1. 6-cation-layer unsupported (101) slab of polar Pmn2_1 HfO2, indexed on a 3.4 × 5.1 × 3.8 Å cell, 1 H2O adsorbed on each face per 26 Å² cell, faces labelled by the as-cut polarization: HSE06 on r2SCAN+rVV10 geometries (remark: not checked against measurements; the film left that phase as it relaxed, and what it became depends on the search; sensitive to the arrangement of H) vacuum level step across the film (positive-polarization side minus negative-polarization side) -0.34 eV